Calculated properties

At the HISS + transition-state theory with a kT/h prefactor level, an N dangling bond (backed by two Si) near the interface of nitrided SiO2 on Si0.75Ge0.25(110) strained to Si (0.3 Å into the amorphous SiO2 from interface 2, total charge +1, reaction: N-H → bare N + H in a nearby bond) (remark: one path at one site in one model; the atom ends bonded to another, not bare; the bonds that change differ from those named; a carrier stays in the bands, so the reacting atoms have another charge; not checked against measurements) shows a common logarithm of the zero-point-corrected back-reaction rate in s⁻¹ at 125 °C of -20.1 and a common logarithm of the zero-point-corrected back-reaction rate in s⁻¹ at 400 °C of -6.4.
At the RPBE//rev-vdW-DF2 level, adsorbed C$_2$H$_2$ on Mo(321) (remark: the same calculation in rev-vdW-DF2 missed its lab check) shows a chemisorption or physisorption energy (negative if bound) of -3.15 eV and an E$_f$ (vs. CH$_4$(g), H$_2$(g)) of 1.38 eV.
According to r2SCAN+rVV10, niobium and nitrogen co-doped monoclinic HfO$_2$ (P21/c) with cation-site and anion-site dopant fractions of 3.12% and 1.56% respectively (zero external stress, random alloy modelled by one Hf$_{31}$NbO$_{63}$N SQS) has a N effective coordination number of 3.5 and a mean bond length around N of 2.103 Å.
According to rev-vdW-DF2//r2SCAN+rVV10, the reaction [C2H3O2]* + Hf(OtBu)4 → OtBu* + [C2H3O2]Hf(OtBu)3* (Hf(OtBu)4 = tetrakis(tert-butoxo)hafnium) at a full inhibitor layer of acetic acid (bound by AcOH → C2H3O2* + ½ H2; 7.4 per nm²) on bare tungsten(110) (cell footprint 1.48 nm²) (remark: not checked against measurements; a surface atom is drawn up, over an unknown barrier; from a constrained structure, not a true saddle) has an energy of the transition state with respect to the separated reactants of 7.99 eV and an energy barrier with respect to the adsorbed state of 8.61 eV.
At the HSE06-D3(BJ)//r2SCAN+rVV10 level, the reaction HfBr* + F* + HBr(g) → HfBr2* + HF(g) at a top Hf atom (originally bonded to 6 F) on HfF$_4$ (100) surface (simulation cell with a 1.52 nm² cross-section parallel to the surface) (remark: not checked against measurements; a state may be metastable) shows an energy change on ligand uptake of 0.26 eV.
At the LC-ωPBE-D3(BJ)/SMD//B3LYP-D4 level, the Si-Si bond-breaking attack of HF$_2$⁻(aq) on the SiH(SiH$_3$)(OH)-SiH$_3$ cluster model of silicon (associative alternative to the lowest reaction path identified, at 1 M etchant with 3 more explicit waters) (remark: this method missed its lab check) shows an activation free energy at 25 °C (largest rise from the reactants or any earlier minimum) of 92.6 kJ/mol.
According to LAK on r2SCAN geometries, an H atom (of a hydroxyl; nearest O at 1.023 and 1.51 Å; its O has Zn at 1.94 Å (which has 4 O), In at 2.13 Å (4 O)) at interstitial H (charge -1; as a hydroxyl; nearest metals Zn at 2.5 Å, Ga at 2.6 Å, Zn at 2.6 Å, Zn at 2.6 Å and In at 2.7 Å) in non-crystalline In–Ga–Zn oxide with [In]:[Ga]:[Zn] = 3:1:2 (remark: such values missed their lab check, which had only other elements; a learned potential made the glass; it may ionize in a larger cell; metals trap two of the electrons, and in HSE06 such forms are almost never as stable as charge +1; includes a lasting rearrangement of the glass) has a NQCC C_Q for ²H of 0.139 MHz and an electric field gradient asymmetry parameter of 0.14.
At the r2SCAN on HSE06 geometries level, C on Si's site next to interstitial C in diamond cubic Si (Fd-3m) (charge 0, spin 1, about D2d symmetry, nucleus: Si with 4 Si at 2.35 Å, 5.49 Å from the atom with the most spin, mean of 8 alike) (remark: the isotropic part lacks core polarization) shows an isotropic HFCC of ²⁹Si of -7.02 MHz and an anisotropic part b of the silicon-29 hyperfine interaction (where A∥ = a + 2b) of -0.58 MHz.
According to r2SCAN meta-GGA, an In atom (with a share of the trapped electrons; neighbours O at 2.04, 2.13, 2.21 and 2.25 Å; nearest metal In at 2.81 Å; 2.24 Å from the defect) at an O vacancy (charge 0; the missing O was bonded to 4 In; nearest metals In at 2.2 Å, In at 2.2 Å, In at 2.4 Å, In at 2.4 Å and In at 3.1 Å) in non-crystalline In–Ga–Zn oxide with [In]:[Ga]:[Zn] = 4:2:3 (remark: such values missed their lab check, which had only other elements; a learned potential made the glass) has an indium-115 quadrupolar coupling C_Q of -141 MHz and an electric field gradient asymmetry parameter of 0.74.
According to r2SCAN meta-GGA, a Zn atom (bonded to 4 O; 2.71 Å from the defect) at an O vacancy holding two H (charge +2; as one H on metal and a hydroxyl; the missing O was bonded to 3 In and 1 Ga; nearest metals In at 2.2 Å, In at 2.2 Å, In at 2.3 Å, Ga at 2.4 Å and In at 3.1 Å) in amorphous In-Ga-Zn oxide (In:Ga:Zn = 4:1:1) (remark: not checked against measurements; a learned potential made the glass; without the cell's charged background, about 0.2 eV higher per unit of positive charge; with the core hole its sign may differ) has an initial-state ΔBE(Zn 1s) vs. the Zn mean in the defect-free film of 0.14 eV and an initial-state ΔBE(Zn 1s) vs. the same atom without the defect of 0.17 eV.
At the HSE06 on r2SCAN+rVV10 geometries level, aluminum and fluorine co-doped monoclinic ZrO$_2$ (P21/c) with cation-site and anion-site dopant fractions of 3.12% and 1.56% respectively (zero external stress, random alloy modelled by one Zr$_{31}$AlO$_{63}$F SQS) (remark: not checked against measurements) shows an E$_{HOMO}$ − E$_{HOMO}$(polar Pca2_1 phase), anion-aligned of 0.05 eV and an anion-aligned conduction band edge, with the polar Pca21 phase's conduction band edge as zero of -0.29 eV.
According to binary-encounter-Bethe (BEB) theory on Hartree-Fock orbitals with an ωB97M-V threshold, gaseous VOF3 (name: trifluorooxovanadium) (remark: not checked against measurements; Hartree-Fock's electronic state may differ from DFT's) has an electron-impact TICS at 15 eV of 0.0746 Å², an electron-impact TICS at 20 eV of 0.594 Å², an electron-impact TICS at 30 eV of 2.62 Å², an electron-impact TICS at 50 eV of 4.92 Å², an electron-impact TICS at 70 eV of 5.97 Å² and an electron-impact TICS at 100 eV of 6.56 Å².
At the rev-vdW-DF2//r2SCAN+rVV10 level, the reaction O-H* + Hf(NMe2)4 → O-Hf(NMe2)3* + HNMe2 (Hf(NMe2)4 = tetrakis(dimethylamido)hafnium) at a full inhibitor layer of ethanethiol (bound by EtSH + OH* → C2H5S* + H2O; 3.3 per nm²), less one molecule per cell, on amorphous HfO2 with 6.7 OH per nm² (1.19 nm² cell) (remark: not checked against measurements; one patch of a glass that a learned potential made; the separated products may be too high) shows a ΔE$_r$ for non-interacting reactants going to non-interacting products of -1.23 eV.
According to rev-vdW-DF2, the reaction Ti(N(CH3)2)2(NH2)* → Ti(N(CH3)2)(NH2)* + N(CH3)2* on N/Ti-terminated TiN(100) (remark: this method missed its lab check) has an energy barrier for the surface reaction from the adsorbed initial state of 1.46 eV.
According to HSE06 on r2SCAN geometries, an In atom (bonded to 4 O and 1 H; to 5 O without the defect; 2.13 Å from the defect) at an O vacancy holding two H (charge +2; as one H on metal and a hydroxyl; the missing O was bonded to 2 In and 2 Zn; nearest metals In at 1.9 Å, In at 2.1 Å, Zn at 2.4 Å, Zn at 3.1 Å and Ga at 3.6 Å) in InGaZnO$_4$ in a low-density amorphous state at 5.53 g/cm³ (remark: such values missed their lab check, which had only other elements; a learned potential made the glass) has an indium-115 quadrupolar coupling C_Q of -226 MHz.
According to HSE06 hybrid DFT, interstitial H next to interstitial H in MgO (Fm-3m) (charge -1, spin 1/2, about D2h symmetry, nucleus: Mg with 2 H at 1.76 Å and 4 O at 2.03 to 2.14 Å, 1.76 Å from the atom with the most spin, mean of 2 alike) (remark: this charge is never the stable one; the isotropic part lacks core polarization) has a ²⁵Mg principal hyperfine coupling constant of smallest magnitude of 5.83 MHz, a ²⁵Mg principal hyperfine coupling constant of intermediate magnitude of 7.36 MHz and a largest-magnitude principal value of the ²⁵Mg hyperfine tensor of 7.75 MHz.
At the DLPNO-CCSD(T)/CBS//B3LYP-D4 plus ωB97M-V/SMD solvation level, the aqueous reaction H3PO4 + Al(OH)2(SbH2)(H2O) → P(O)(OH)2(OAl(OH)2(H2O)) + SbH3 (undissociated molecules at 1 mol/L in pure water, no explicit solvent) (remark: checked against only a few measurements) shows a Δ$_r$G(25 °C) of -123.0 kJ/mol.
At the PBE0-D3(BJ) level, gaseous [Sc(SiH3)3]2 shows an electric dipole moment of 0.09 D, a HOMO energy, E$_{HOMO}$ of -6.54 eV, a theoretical energy difference between the LUMO and the HOMO of 3.08 eV, a zero-point vibrational energy of 381.5 kJ/mol, a standard molar entropy at 298 K of 641 J/(mol K) and a harmonic IR peak position of the most intense band of 830 cm⁻¹.
According to r2SCAN+rVV10, a shorted metal-ferroelectric-metal structure of Pca2_1 HfO$_2$(001) with Mo(110) as top and bottom electrodes (8 cation planes thick, bcc Mo strained to fit the film, abrupt single-domain model, polarization counted from cubic fluorite, at the interface that the polarization points away from) (remark: not checked against measurements) has an areal density of contacts between oxygen in the film and molybdenum in the electrode of 19.1 per nm², a min. contact length (film O to electrode Mo) of 2.06 Å, an average O–Mo contact length (O in the film, Mo in the electrode) of 2.19 Å, an areal density of contacts between hafnium in the film and molybdenum in the electrode of 28.0 per nm², a min. contact length (film Hf to electrode Mo) of 2.94 Å and an average Hf–Mo contact length (Hf in the film, Mo in the electrode) of 3.43 Å.
According to LAK + Boltzmann transport with a constant mean free path, Ca$_2$Pd$_2$In (C2/c, No. 15) (r2SCAN-relaxed structure, b < c < a) (remark: not checked against measurements) has an orbital magnetoresistance with the field perpendicular to the current (three-axis average, field × mean free path = 100 T nm) of 3.1 %, an orbital magnetoresistance with the field perpendicular to the current (three-axis average, field × mean free path = 1000 T nm) of 56 %, a three-axis-averaged longitudinal orbital magnetoresistance at Bλ = 100 T·nm of 1.8 % and a three-axis-averaged longitudinal orbital magnetoresistance at Bλ = 1000 T·nm of 33 %.
At the LAK on r2SCAN geometries level, a Zn atom (bonded to 4 O at 1.92 to 2.04 Å) in a-In-Zn-O (cation ratio In:Zn = 1:1) (sample 1, generated by quenching, no defect introduced) (remark: such values missed their lab check; a learned potential made the glass) shows a ⁶⁷Zn NMR quadrupolar coupling parameter C_Q of 18.7 MHz.
At the ωB97X-D3(BJ) level, gaseous GeF3Cl⁺ (doublet, cation of: chlorotrifluorogermane) shows a zero-point energy of 0.227 eV, a lowest harmonic vibrational wavenumber of 85 cm⁻¹ and a maximum harmonic wavenumber ν̃_max of 866 cm⁻¹.
At the transition-state theory on HSE06-D3(BJ)//r2SCAN+rVV10 level, the reaction SnH4(g) + H* → SnH3* + H2(g) (exchange with a surface group; the two bonds swap partners) at a surface Ge atom on H-passivated Ge(110) (cell cross-section 1.36 nm² parallel to the surface) (remark: not checked against measurements) shows a log10 of the number of barrier crossings per second per free site from the gas at 1 Torr, 300 °C of -10.4, a log10 of the number of barrier crossings per second per free site from the gas at 1 Torr, 400 °C of -8.3, a log10 of the number of barrier crossings per second per free site from the gas at 1 Torr, 500 °C of -6.8, a log10 k (s⁻¹) for barrier crossing from the adsorbed state, 300 °C of -2.9, a log10 k (s⁻¹) for barrier crossing from the adsorbed state, 400 °C of -0.7 and a log10 k (s⁻¹) for barrier crossing from the adsorbed state, 500 °C of 1.0.
At the r2SCAN (VASP) level, Sn_Ru at the (111) intrinsic stacking fault in Ru (Fm$\bar{3}$m, No. 225) (remark: not checked against measurements; the reference site may not be converged) shows a segregation energy at the site closest to the fault plane (negative = bound) of 0.775 eV and an E$_{seg}$ at the most stable site near the fault, negative for binding of -0.073 eV.